First-principles data

bare Cu(111) substrate, ordered monolayer of the phosphonic acid C12H27O3P (R-PO(OH)2 → RPO3* + H2, R = dodecyl), grafting density 5.21 molecules/nm², 2 per simulation cell / rev-vdW-DF2 (remark: includes a rearrangement of the surface; without spin, though the layer may be magnetic) / number of gauche bonds in the tails: 0 per cell / mean number of bonds to the surface: 5 per molecule / mean bond length from the molecule's O to the surface's Cu: 2.03 Å
adsorbate-free anatase TiO2(101), ordered monolayer of the sulfonic acid C4H10O3S (R-SO3H → RSO3* + H*, R = butyl, H* on a surface anion), grafting density 3.45 molecules/nm², 2 per simulation cell / rev-vdW-DF2 / number of gauche bonds in the tails: 0 per cell / mean number of bonds to the surface: 1.5 per molecule / mean bond length from the molecule's O to the surface's Ti: 2.06 Å